When FeCo3Pd3 (Imm2) is calculated with PBEsol, the near-Fermi-level density of states (DOS, window half-width ≈ 0.2 eV) is 0.844 states/eV per atom, the spin polarisation of the electronic states near the Fermi level is -68.31 % and the largest atomic spin magnetic moment is 2.806 Bohr magnetons. We ran MN15-L on Sn2CuIn2 (C2/m) (remark: doubtful) and found that its near-Fermi-level density of states (DOS, window half-width ≈ 0.2 eV) is 0.363 states/eV per atom. When AgNi3Al4 (P4/mmm) is calculated with r2SCAN, the near-Fermi-level density of states (DOS, window half-width ≈ 0.2 eV) is 0.323 states/eV per atom, the G_VRH is 68.76 GPa, the modulus of elasticity (Hill average) is 180.1 GPa, the elastic stiffness constant C11 is 201.4 GPa, the elastic stiffness constant C12 is 134.6 GPa and the elastic stiffness constant C13 is 136.0 GPa. We ran LDA on Tl2InBi3 (P4/mmm) and found that its near-Fermi-level density of states (DOS, window half-width ≈ 0.2 eV) is 0.481 states/eV per atom. We ran r2SCAN on Sr (Im-3m) (-1.5% biaxial strain in the (111) plane) and found that its near-Fermi-level density of states (DOS, window half-width ≈ 0.2 eV) is 1.440 states/eV per atom, its average electron speed at the Fermi level is 2.808 10⁵ m/s, its elastic strain energy is 2.593 meV atom⁻¹ and its mean in-plane stress σ_∥ (positive = tensile) is -0.464 GPa. When FeGeAl (I4mm) is calculated with MGGAC, the near-Fermi-level density of states (DOS, window half-width ≈ 0.2 eV) is 0.183 states/eV per atom, the average electron speed at the Fermi level is 5.599 10⁵ m/s, the spin polarisation of the electronic states near the Fermi level is 99.99 % and the largest atomic spin magnetic moment is 1.346 Bohr magnetons. We ran HSE06 on TiNiCu4Al2 (Pmmm) (+1% (010) biaxial strain) and found that its near-Fermi-level density of states (DOS, window half-width ≈ 0.2 eV) is 0.402 states/eV per atom. When MnTeS2 (R-3m) (-2% biaxial strain in the (0001) plane) is calculated with r²SCAN-L, the near-Fermi-level density of states (DOS, window half-width ≈ 0.2 eV) is 0.677 states/eV per atom, the average electron speed at the Fermi level is 4.044 10⁵ m/s, the spin polarisation of the electronic states near the Fermi level is -37.98 % and the largest atomic spin magnetic moment is 2.097 Bohr magnetons. When NiAuSn8 (C222) (-3% (001) biaxial strain) is calculated with PBEsol, the near-Fermi-level density of states (DOS, window half-width ≈ 0.2 eV) is 0.385 states/eV per atom and the mean in-plane stress σ_∥ (positive = tensile) is -4.988 GPa. When MnPd2Al (I4/mmm) (in the unit cell of MnPd2Ga) is calculated with PBEsol, the near-Fermi-level density of states (DOS, window half-width ≈ 0.2 eV) is 0.306 states/eV per atom, the average electron speed at the Fermi level is 5.631 10⁵ m/s, the spin polarisation of the electronic states near the Fermi level is -6.51 %, the largest atomic spin magnetic moment is 3.634 Bohr magnetons, the magnetocrystalline anisotropy K per atom (K > 0 for an easy axis) is -0.054 meV atom⁻¹ and the magnetocrystalline anisotropy energy density (positive for an easy axis) is -0.615 MJ/m³. When unstrained MnPd2Al (cubic, Pm-3m) is measured, the ordered moment is 4.4 μB (for Mn, 4.2 K). We ran HSE06 on Hf3Ru (Pm-3n) (in the unit cell of Nb3Ru) and found that its near-Fermi-level density of states (DOS, window half-width ≈ 0.2 eV) is 0.754 states/eV per atom. When Al3As2Se (P-3m1) is calculated with MS-B86bl, the near-Fermi-level density of states (DOS, window half-width ≈ 0.2 eV) is 0.163 states/eV per atom. We ran AM05 on Hf3SiO (Cmcm) and found that its near-Fermi-level density of states (DOS, window half-width ≈ 0.2 eV) is 0.298 states/eV per atom. When Zn2GeVAs4 (I-42m) is calculated with mBEEF (remark: not the ground state), the near-Fermi-level density of states (DOS, window half-width ≈ 0.2 eV) is 0.144 states/eV per atom, the spin polarisation of the electronic states near the Fermi level is 73.30 % and the largest atomic spin magnetic moment is 1.521 Bohr magnetons. When Ti2C (dititanium carbide) (P-3m1) is calculated with HSE06, the near-Fermi-level density of states (DOS, window half-width ≈ 0.2 eV) is 0.425 states/eV per atom and the average electron speed at the Fermi level is 3.959 10⁵ m/s. When MnCr4Al (F-43m) is calculated with r2SCAN, the near-Fermi-level density of states (DOS, window half-width ≈ 0.2 eV) is 0.710 states/eV per atom, the spin polarisation of the electronic states near the Fermi level is 29.58 % and the largest atomic spin magnetic moment is 3.049 Bohr magnetons. When MgAg3 (Pmmn) is calculated with TM, the near-Fermi-level density of states (DOS, window half-width ≈ 0.2 eV) is 0.275 states/eV per atom. When VMn2GaO6 (R3) (-0.8% (0001) biaxial strain) is calculated with PBEsol, the near-Fermi-level density of states (DOS, window half-width ≈ 0.2 eV) is 0.410 states/eV per atom, the spin polarisation of the electronic states near the Fermi level is 97.35 %, the largest atomic spin magnetic moment is 3.504 Bohr magnetons, the elastic strain energy is 1.703 meV atom⁻¹ and the mean in-plane stress σ_∥ (positive = tensile) is -2.913 GPa. We ran PBEsol on Hf3GaC (Cmcm) and found that its near-Fermi-level density of states (DOS, window half-width ≈ 0.2 eV) is 0.572 states/eV per atom. We ran PBEsol on Cu3Ga (Pm-3m) and found that its near-Fermi-level density of states (DOS, window half-width ≈ 0.2 eV) is 0.289 states/eV per atom, its average electron speed at the Fermi level is 10.78 10⁵ m/s, its G_VRH is 49.65 GPa, its modulus of elasticity (Hill average) is 134.3 GPa, its elastic stiffness constant C11 is 183.4 GPa and its elastic stiffness constant C12 is 136.6 GPa. We ran WC on Ti3Pt (Pm-3m) and found that its near-Fermi-level density of states (DOS, window half-width ≈ 0.2 eV) is 1.572 states/eV per atom and its average electron speed at the Fermi level is 2.396 10⁵ m/s. We ran LDA on Cu3Au-type PtNi3 (+3.6% shear deformation between [110] and [001]) and found that its near-Fermi-level density of states (DOS, window half-width ≈ 0.2 eV) is 1.667 states/eV per atom, its average electron speed at the Fermi level is 2.484 10⁵ m/s, its spin polarisation of the electronic states near the Fermi level is -54.92 %, its largest atomic spin magnetic moment is 0.620 Bohr magnetons, its elastic strain energy is 7.347 meV atom⁻¹ and its shearing stress is 5.787 GPa. We ran LDA on Sn2S (P63/mmc) and found that its near-Fermi-level density of states (DOS, window half-width ≈ 0.2 eV) is 0.366 states/eV per atom. We ran v2-sregTM on Ba2RuFeO6 (Fm-3m) and found that its near-Fermi-level density of states (DOS, window half-width ≈ 0.2 eV) is 0.497 states/eV per atom, its spin polarisation of the electronic states near the Fermi level is 68.28 % and its largest atomic spin magnetic moment is 3.906 Bohr magnetons. We ran MN15-L on WMoSi3C5 (R3m) (-4.5% (0001) biaxial strain) and found that its near-Fermi-level density of states (DOS, window half-width ≈ 0.2 eV) is 0.404 states/eV per atom. When SrNbPO2 (P4/mmm) is calculated with LDA, the near-Fermi-level density of states (DOS, window half-width ≈ 0.2 eV) is 0.126 states/eV per atom. We ran PBEsol on NbSe (niobium monoselenide) (P63/mmc) and found that its near-Fermi-level density of states (DOS, window half-width ≈ 0.2 eV) is 0.746 states/eV per atom, its average electron speed at the Fermi level is 4.943 10⁵ m/s, its G_VRH is 84.89 GPa, its modulus of elasticity (Hill average) is 217.6 GPa, its elastic stiffness constant C11 is 219.5 GPa and its elastic stiffness constant C12 is 114.7 GPa. When IrCo2RuSi4 (Pmmm) is calculated with LDA (VWN), the near-Fermi-level density of states (DOS, window half-width ≈ 0.2 eV) is 0.456 states/eV per atom. When CrRu3 (Pm-3m) (in the unit cell of CrCo3) is calculated with r²SCAN+SOC, the near-Fermi-level density of states (DOS, window half-width ≈ 0.2 eV) is 0.777 states/eV per atom, the largest atomic spin magnetic moment is 0.091 Bohr magnetons and the maximum magnitude of the site-projected orbital moment is 0.001 Bohr magnetons. When AgAu2Pb (Cmc21) (in the unit cell of AgAu2Sn) is calculated with HISS+SOC (remark: doubtful), the near-Fermi-level density of states (DOS, window half-width ≈ 0.2 eV) is 0.271 states/eV per atom. When Ta7W (C2/m) is calculated with SG4, the near-Fermi-level density of states (DOS, window half-width ≈ 0.2 eV) is 1.135 states/eV per atom. We ran LDA on HfCrN (P4/nmm) and found that its near-Fermi-level density of states (DOS, window half-width ≈ 0.2 eV) is 0.516 states/eV per atom.